Simulation summary

Sr$_3$Ti$_5$O$_{12}$ [C2/c] was studied in r2SCAN+U, where its m$_h$* (⊥ ab plane) equals 28 mₑ, its b-axis hole effective mass equals 35 mₑ and its hole eff. mass (a direction) equals 38 mₑ.
Within r2SCAN+U, FePdF6 [R-3] is found to have a hole effective mass m$_h$* in the (001) plane of 1.7 mₑ and an effective mass of holes in the c direction of 2.4 mₑ.
Within r2SCAN+rVV10, C10H8CdClN3S [P-1] is found to have a hole effective mass at 20 degrees from the crystallographic a direction of 4.7 mₑ, a hole effective mass along a direction 10° from [101] of 8.8 mₑ and a hole effective mass m$_h$* at 5° from the b* axis of 31 mₑ.
BaMnBr$_4$ [I4$_1$/amd] was studied in r2SCAN+U+rVV10, where its hole effective mass m$_h$* in the (001) plane equals 2.9 mₑ and its effective mass of holes in the c direction equals 18 mₑ.
Within r²SCAN, Al$_5$O$_7$(OH) [P6$_3$mc] is found to have a hole effective mass m$_h$* in the (001) plane of 4.2 mₑ and an effective mass of holes in the c direction of 2.2 mₑ.
Within r2SCAN+U, Sr2CrTiO6 [C2/m] is found to have a hole effective mass along a* of 1.6 mₑ, a b-axis hole effective mass of 4.2 mₑ and an effective mass of holes in the c direction of 4.4 mₑ.
Within r2SCAN+rVV10, Ag6TaNbTe8 [P-4m2] is found to have a hole effective mass m$_h$* in the (001) plane of 0.59 mₑ and an effective mass of holes in the c direction of 0.57 mₑ.
Within r2SCAN+rVV10, Rb2LiPa2Se6 [C2/m] is found to have a b-axis hole effective mass of 22 mₑ.
Within r2SCAN+rVV10, C$_{10}$H$_{11}$ClO$_4$S [P2$_1$] is found to have a b-axis hole effective mass of 1.9 mₑ and a hole effective mass at 3° from the normal to the ab plane of 27 mₑ.
CaHfTi2O7 [P-1] was studied in r²SCAN, where its hole effective mass along a direction 9° from [011] equals 3.6 mₑ, its hole effective mass along a direction 18° from [11$\bar{1}$] equals 6.6 mₑ and its hole effective mass along a direction 9° from [1$\bar{1}$0] equals 7.7 mₑ.
Within r2SCAN+U, RbCeScCl$_6$ [C2/c] is found to have a b-axis hole effective mass of 3.6 mₑ, a hole effective mass at 14 degrees from the crystallographic a direction of 9.2 mₑ and a hole effective mass at 14° from the normal to the ab plane of 45 mₑ.
TlSnPS$_4$ [Pna2$_1$] was studied in r2SCAN+rVV10, where its b-axis hole effective mass equals 1.3 mₑ, its hole eff. mass (a direction) equals 1.3 mₑ and its effective mass of holes in the c direction equals 2.1 mₑ.
Within r²SCAN, SrCPH$_6$I$_3$ [Pm] is found to have a hole effective mass along a direction 4° from [101] of 0.83 mₑ, a hole effective mass along a direction 4° from [10$\bar{1}$] of 1.7 mₑ and a b-axis hole effective mass of 8.0 mₑ.
KYCdBr$_6$ [P$\bar{3}$1c] was studied in r2SCAN+rVV10, where its hole effective mass m$_h$* in the (001) plane equals 4.7 mₑ and its effective mass of holes in the c direction equals 9.6 mₑ.
Within r2SCAN+rVV10, InSbI$_4$ [C2/m] is found to have a hole eff. mass (19° from c) of 0.42 mₑ, a hole mass 19° off the bc-plane normal of 1.9 mₑ and a b-axis hole effective mass of 2.1 mₑ.
Within r2SCAN+U, Ca$_3$Fe$_2$TiO$_8$ [P2$_1$] is found to have a b-axis hole effective mass of 0.88 mₑ and a hole eff. mass (a direction) of 1.5 mₑ.